Q: What does transition-state theory on optB88-vdW//r²SCAN+rVV10 give for the reaction O-H* + MoCl5 → O-MoCl4* + HCl at a full inhibitor layer of hexafluoroacetylacetone (enol) (bound by Hhfac + OH* → C5HO2F6* + H2O; 2.7 per nm²) on amorphous Al2O3 with 7.2 OH/nm² (1.11 nm² cell, gas at 10 Pa) (remark: not checked against measurements; one patch of a glass that a learned potential made; the slab has a lower form; with estimated vibrations)?
A: The Arrhenius activation energy of the reaction from the adsorbed state (400 °C) is 2.43 eV, the log10 of the rate constant of the reaction from the adsorbed state in s⁻¹ (400 °C) is -7.8, the log10 of the reverse rate constant in s⁻¹ (400 °C) is 9.5 and the log10 of the reaction probability per collision (400 °C) is -20.6.

Task: estimate the HSE result for interstitial Cl diffusion in 4H-SiC (path: the lowest for long-range travel within one plane, charge +1) (remark: not checked against measurements).
Answer: migration barrier 2.12 eV, migration volume (positive if pressure raises the barrier) 1.9 Å³, slope of the migration barrier with tensile biaxial strain in the (001) plane -338 meV/%, slope of the migration barrier with tensile strain under uniaxial stress along [100] (minimum over orientations) -199 meV/% and slope of the migration barrier with tensile strain under uniaxial stress along [100] (maximum over orientations) -4 meV/%

Q: What does rev-vdW-DF2 give for CN adsorbed on Ru(0001) precovered with 9.8 O per nm² (1.02 nm² cell)?
A: The shortest bond from adsorbate C to surface Ru is 1.98 Å, the shortest bond from adsorbate N to surface Ru is 2.43 Å and the C-N bond length within the adsorbate is 1.22 Å.

Task: estimate the r²SCAN+rVV10 result for a pseudomorphic Re film on Mo(110) (remark: this method missed its lab check on wetting).
Answer: energy per atom to add monolayer 1 from the unstrained bulk metal (negative if it wets) 0.19 eV, energy per atom to add monolayer 2 from the unstrained bulk metal 0.19 eV, energy per atom to add monolayer 3 from the unstrained bulk metal 0.21 eV, change in surface energy from the first monolayer, against the bulk metal 0.44 J/m², binding energy per atom of the first monolayer against free atoms (positive if bound) 7.77 eV and energy per atom to bury the first monolayer under the substrate's top layer 0.05 eV

Q: What does r²SCAN give for a Zn atom (neighbours O at 1.97, 1.97, 2.01 and 2.13 Å; H at 1.83 Å; nearest metal Ga at 2.85 Å; 1.83 Å from the defect) at interstitial H (charge 0; as H on metal; nearest metals Zn at 1.8 Å, Zn at 2.3 Å, Ga at 2.5 Å, Ga at 2.9 Å and Ga at 3.1 Å) in amorphous Ga-Zn mixed oxide with a molar Ga-to-Zn ratio of 5:1 (remark: a learned potential made the glass; the isotropic part lacks core polarization; this form is never the stable one in HSE06)?
A: The isotropic ⁶⁷Zn hyperfine coupling is -36.2 MHz, the principal ⁶⁷Zn hyperfine value (smallest in size) is -21.5 MHz, the principal ⁶⁷Zn hyperfine value (middle in size) is -40.0 MHz and the principal ⁶⁷Zn hyperfine value (largest in size) is -47.1 MHz.

Q: What does scalar-relativistic r²SCAN give for a single gas-phase pair of neutral Sr and I atoms (lowest electronic state found, relative to the separate atoms) (remark: not checked against measurements)?
A: The interaction energy (0.35 Å apart) is 7991.7 eV, the interaction energy (0.4 Å apart) is 5493.3 eV, the interaction energy (0.45 Å apart) is 3914.5 eV, the interaction energy (0.5 Å apart) is 2896.5 eV, the interaction energy (0.6 Å apart) is 1690.4 eV and the interaction energy (0.7 Å apart) is 1010.6 eV.

Task: estimate the B2GP-PLYP-D3(BJ)//ωB97X-D3(BJ) result for gaseous YCl2(SH) (name: dichloro(sulfanyl)yttrium) (remark: not checked against measurements).
Answer: vertical ionization energy 9.99 eV, adiabatic ionization energy 9.35 eV, vertical electron affinity 1.28 eV, adiabatic electron affinity 1.42 eV and anion vertical detachment energy 1.55 eV

Q: What does r²SCAN+rVV10 give for the reaction Ga* + 3 F* + 2 Si(CH3)3(OCH3)(g) → Ga vacancy + GaF(OCH3)2(g) + 2 SiF(CH3)3(g) at a top Ga atom (originally bonded to 5 F) on GaF3(01-12) (5-fold-coordinated site) (2.01 nm² cell) (remark: this method missed its lab check on which materials etch)?
A: The overall reaction energy per atom removed is 4.13 eV.

Task: estimate the PBEsol on r²SCAN+rVV10 geometries result for anatase (TiO2)_8 containing 2 substitutional Zr at Ti positions (one quasi-random cell, stress-free, space group P-1, the ideal anatase cell's axes a ≤ b) (remark: not checked against measurements).
Answer: mean Born effective charge of Ti along a 6.37 e, mean Born effective charge of Ti along b 6.26 e, mean Born effective charge of Ti along c 5.39 e, mean Born effective charge of Zr along a 5.89 e, mean Born effective charge of Zr along b 6.09 e and mean Born effective charge of Zr along c 5.68 e

Task: estimate the PBE0-D3(BJ) result for gaseous BMe2(Me-amd) (Me-amd: N,N'-dimethylacetamidinato).
Answer: dipole moment 3.77 D, HOMO energy -6.20 eV, calculated HOMO-LUMO gap 5.84 eV, zero-point energy 551.5 kJ/mol, standard entropy at 298 K 455 J/(mol K) and harmonic wavenumber of the strongest infrared band 1635 cm-1

Q: What does r²SCAN give for a Ga atom (bonded to 4 O and 1 H; to 4 O without the defect; 1.87 Å from the defect) at interstitial H (charge -1; as H on metal; nearest metals Ga at 1.9 Å, In at 1.9 Å, Ga at 3.2 Å, Ga at 3.2 Å and Ga at 3.4 Å) in amorphous InGaZnO4 (remark: such values missed their lab check; a learned potential made the glass; usually not the lowest form at this charge; includes a lasting rearrangement of the glass)?
A: The quadrupole coupling C_Q of ⁷¹Ga is -13.9 MHz and the field-gradient asymmetry η is 0.51.

Task: estimate the r²SCAN+rVV10 result for a surface N atom (bonded to 4 Al; 2.7 Å below the surface's top heavy atom; one of 6 alike) of AlN(10-10) with 1 ML of NH2 on Al and 1 ML of H on N (1 ML = one per top-layer atom of that element).
Answer: shortest bond length N-Al 1.88 Å and longest bond length N-Al 1.90 Å

Task: estimate the r²SCAN result for Al replacing Zr complexed with Si replacing Hf in HfZrO4 (Pc, #7) (polar orthorhombic phase, Hf and Zr in alternate (001) planes, charge -1) (remark: such values missed their lab check).
Answer: initial-state O 1s binding-energy shift from the perfect crystal (one atom 3.2 Å from the defect's centre) -0.81 eV, initial-state O 1s binding-energy shift from the perfect crystal (one atom 3.3 Å from the defect's centre) -0.42 eV, initial-state O 1s binding-energy shift from the perfect crystal (one atom 3.4 Å from the defect's centre) -0.32 eV, initial-state O 1s binding-energy shift from the perfect crystal (one atom 3.6 Å from the defect's centre) -0.25 eV, initial-state O 1s binding-energy shift from the perfect crystal (one atom 3.7 Å from the defect's centre) -0.32 eV and initial-state O 1s binding-energy shift from the perfect crystal (one atom 3.9 Å from the defect's centre, the lower in value of 2 sorts there) -0.22 eV

Q: What does HSE06-D3(BJ)//r²SCAN+rVV10 give for a neutral As atom on Si's site in H-covered Si(001)-2×1, strained by +1.5% in its plane (2.44 nm² cell) (remark: r2SCAN+rVV10 missed its lab check; its electronic state is in doubt)?
A: The segregation energy from the ninth atomic layer to the top atomic layer (negative if favourable) is 0.27 eV, the segregation energy from the ninth atomic layer to the second atomic layer (negative if favourable) is -0.04 eV, the segregation energy from the ninth atomic layer to the third atomic layer (between the dimer rows) (negative if favourable) is 0.17 eV, the segregation energy from the ninth atomic layer to the third atomic layer (under a dimer row) (negative if favourable) is -0.12 eV, the segregation energy from the ninth atomic layer to the fourth atomic layer (between the dimer rows) (negative if favourable) is 0.10 eV and the segregation energy from the ninth atomic layer to the fourth atomic layer (under a dimer row) (negative if favourable) is -0.06 eV.

Task: estimate the DD-r²SCAN + one-dimensional multiphonon theory with HSE06 coupling result for interstitial Ir in β-Si3N4 (P63/m) (net spin 0 μB at charge -1 and 1 μB at charge -2) (remark: one charge is never the lowest (negative U); the carrier changes its orbital on the way; from an extrapolated curve; other routes probably dominate; such values missed their lab check badly, and real capture can be far faster).
Answer: direct multiphonon capture cross-section at 300 K (electron capture at charge -1) 8.6e-20 cm²

Q: What does DFT-LDA give for anatase-type TiO2 with Ti-site co-doping by 1 Al and 1 Ta per 16 formula units (lowest arrangement found, stress-free, space group Pmm2, the ideal anatase cell's axes a ≤ b) (remark: the same calculation in r2SCAN+rVV10 missed its lab check)?
A: The soft-mode frequency along a is 251 cm-1, the soft-mode frequency along b is 212 cm-1, the soft-mode frequency along c is 325 cm-1, the soft-mode share of the ionic permittivity along a is 0.58, the soft-mode share of the ionic permittivity along b is 0.18 and the soft-mode share of the ionic permittivity along c is 0.11.